We ran r2SCAN+DMFT at 600 K, paramagnetic on orthorhombic SrCuO2 (double counting: following, kelvin: 600) and found that its paramagnet's largest lasting local moment along one axis by DMFT is 0.80 μB and its largest instantaneous local moment along one axis by DMFT is 0.92 μB.
We ran r2SCAN+DMFT at 600 K, paramagnetic on CuHg3O4 (P-4) (double counting: following, kelvin: 600) and found that its paramagnet's largest lasting local moment along one axis by DMFT is 0.83 μB and its largest instantaneous local moment along one axis by DMFT is 0.93 μB.